Calculated properties

When P on Si's site next to interstitial H in zinc-blende SiGe in F-43m (an ordered alloy, charge +1, spin 1/2, about C3v symmetry, nucleus: P with 1 H at 1.50 Å and 3 Ge at 2.37 to 2.38 Å, part of the defect, 3.35 Å from the atom with the most spin) is calculated with DD-PBE0 on HSE06 geometries (remark: this charge is never the stable one), the local spin population from Voronoi analysis is 0.185 electrons.
We ran PBEsol on HSE06 geometries on a N–N defect pair (N$_{O}$–N$_{O}$) in low quartz (SiO$_{2}$) (charge -1, spin 1/2, about C1 symmetry, nucleus: Si with 2 N at 1.64 to 1.67 Å and 2 O at 1.65 Å, 1.67 Å from the atom with the most spin) (remark: HSE06, which gave the structure, may spread the hole too far) and found that its local spin population from Voronoi analysis is -0.007 electrons.